Computed values

Compound & System & Method & Remark & Bader charge on Mo in the ground state [e] & Final-state partial charge on Mo from Bader analysis, including the charge of the core hole [e] \\
\hline
clean Mo(110) surface & surface Mo atom (bonded to 10 Mo, and to In of the adsorbate; level with the adsorbate-free surface's top heavy atom; one of 3 alike) beside intact adsorbed InMe3, θ = 0.89 nm⁻² & r²SCAN on r²SCAN+rVV10 geometries & partly dissociated, with a bond stretched by over 18%; at best metastable, as a reacted form is lower & -0.02 & -0.46 \\